{"compound": "BaSrNi2As4", "space_group": "Amm2, orthorhombic", "method": "r²SCAN", "E_form [eV/atom]": -0.80}
{"compound": "Sc4AsP2Se", "space_group": "P2/m", "method": "r²SCAN", "E_form [eV/atom]": -1.76}
{"compound": "C18H17NO2S", "space_group": "P21, monoclinic", "method": "r2SCAN+rVV10", "E_form [eV/atom]": -0.11}
{"compound": "Sc3RhPd2Ga3", "space_group": "P-62m, hexagonal", "method": "r²SCAN", "E_form [eV/atom]": -0.90}
{"compound": "Pt2NiIn", "space_group": "I4/mmm, tetragonal", "method": "r²SCAN", "E_form [eV/atom]": -0.36}
{"compound": "TiVCl6", "space_group": "P-31m", "method": "r2SCAN+U+rVV10", "E_form [eV/atom]": -1.67}
{"compound": "SrMg3Ag2", "space_group": "C2/m, monoclinic", "method": "r²SCAN", "E_form [eV/atom]": -0.17}
{"compound": "cubic Rb3Bi", "method": "r2SCAN+rVV10", "E_form [eV/atom]": -0.48}